DFT results

α-Ta₂C (P3̄m1), lanthanum-on-tantalum substitution, 1 in 18
functional: PBEsol
substitution energy: 4.37 eV

RhNbSe₂Te₂ (Pm), chlorine-on-selenium substitution (next to 2 Nb and 1 Rh), 1 in 8
functional: LDA
remark: doubtful: it includes the strain energy of another functional's geometry
substitution energy: -0.30 eV